Computed values

At the r²SCAN level, cubic Mg$_2$AcCa (space group Fm-3m) shows a plasma frequency of 3.85 eV, a rms Fermi velocity of 4.40 ×10⁵ m/s and a resistivity times mean free path of 15.5 ×10⁻¹⁶ Ω m².
According to r²SCAN, tetragonal In$_3$AgTi$_{12}$ (space group P4/mmm) has a plasma frequency of 2.13 eV, a rms Fermi velocity of 2.37 ×10⁵ m/s, a resistivity times mean free path of 28.3 ×10⁻¹⁶ Ω m², a lowest plasma frequency of 1.70 eV, a highest plasma frequency of 2.32 eV and a resistivity times mean free path along best axis of 23.6 ×10⁻¹⁶ Ω m².
According to r²SCAN, Sr2PtGa3 (space group Pmm2) has a plasma frequency of 4.27 eV, a rms Fermi velocity of 5.77 ×10⁵ m/s, a resistivity times mean free path of 17.0 ×10⁻¹⁶ Ω m², a lowest plasma frequency of 3.75 eV, a highest plasma frequency of 4.69 eV and a resistivity times mean free path along best axis of 16.8 ×10⁻¹⁶ Ω m².
According to r²SCAN, orthorhombic Ru$_3$TaP$_2$ (space group Pmc2$_1$) has a plasma frequency of 1.94 eV, a rms Fermi velocity of 1.97 ×10⁵ m/s, a resistivity times mean free path of 27.6 ×10⁻¹⁶ Ω m², a lowest plasma frequency of 1.18 eV, a highest plasma frequency of 2.46 eV and a resistivity times mean free path along best axis of 18.6 ×10⁻¹⁶ Ω m².
According to r²SCAN, Y3Pd2AgIn3 (space group P-62m) has a plasma frequency of 3.62 eV, a rms Fermi velocity of 4.62 ×10⁵ m/s, a resistivity times mean free path of 19.9 ×10⁻¹⁶ Ω m², a lowest plasma frequency of 2.81 eV, a highest plasma frequency of 4.86 eV and a resistivity times mean free path along best axis of 12.0 ×10⁻¹⁶ Ω m².
At the r²SCAN level, hexagonal Ir$_6$YGe$_3$Si (space group P-6m2) shows a plasma frequency of 2.73 eV, a rms Fermi velocity of 3.57 ×10⁵ m/s, a resistivity times mean free path of 26.8 ×10⁻¹⁶ Ω m², a lowest plasma frequency of 2.51 eV, a highest plasma frequency of 3.14 eV and a resistivity times mean free path along best axis of 23.6 ×10⁻¹⁶ Ω m².
According to r²SCAN, monoclinic BiZn$_2$Pd$_8$ (space group C2/m) has a plasma frequency of 4.06 eV, a rms Fermi velocity of 5.33 ×10⁵ m/s, a resistivity times mean free path of 17.2 ×10⁻¹⁶ Ω m², a lowest plasma frequency of 3.35 eV, a highest plasma frequency of 4.83 eV and a resistivity times mean free path along best axis of 12.4 ×10⁻¹⁶ Ω m².
According to r²SCAN, orthorhombic Al$_4$Ca$_2$Sr (space group Immm) has a plasma frequency of 4.22 eV, a rms Fermi velocity of 6.36 ×10⁵ m/s, a resistivity times mean free path of 18.7 ×10⁻¹⁶ Ω m², a lowest plasma frequency of 2.58 eV, a highest plasma frequency of 6.04 eV and a resistivity times mean free path along best axis of 10.0 ×10⁻¹⁶ Ω m².
According to r²SCAN, orthorhombic Ga$_5$Ag$_2$Ba (space group Immm) has a plasma frequency of 5.16 eV, a rms Fermi velocity of 7.85 ×10⁵ m/s, a resistivity times mean free path of 15.3 ×10⁻¹⁶ Ω m², a lowest plasma frequency of 4.74 eV, a highest plasma frequency of 5.64 eV and a resistivity times mean free path along best axis of 13.1 ×10⁻¹⁶ Ω m².
At the r²SCAN level, La3TaPd12 (space group P4/mmm) shows a plasma frequency of 3.08 eV, a rms Fermi velocity of 6.53 ×10⁵ m/s, a resistivity times mean free path of 35.2 ×10⁻¹⁶ Ω m², a lowest plasma frequency of 2.63 eV, a highest plasma frequency of 3.28 eV and a resistivity times mean free path along best axis of 29.8 ×10⁻¹⁶ Ω m².
According to r²SCAN, cubic Tl$_3$Ca (space group Pm-3m) has a plasma frequency of 7.38 eV, a rms Fermi velocity of 10.9 ×10⁵ m/s and a resistivity times mean free path of 10.4 ×10⁻¹⁶ Ω m².
At the r²SCAN level, orthorhombic IrCeSi$_2$ (space group Cmcm) shows a plasma frequency of 2.69 eV, a rms Fermi velocity of 2.39 ×10⁵ m/s, a resistivity times mean free path of 19.0 ×10⁻¹⁶ Ω m², a lowest plasma frequency of 1.54 eV, a highest plasma frequency of 3.20 eV and a resistivity times mean free path along best axis of 14.2 ×10⁻¹⁶ Ω m².